Within HSE06, a (100)-oriented PtGeTe surface (space group Pca2<sub>1</sub>) (12.5 Å thick layer) (remark: doubtful: it includes the strain energy of another functional's geometry) is found to have an E<sub>surf</sub> of 0.9 J/m2.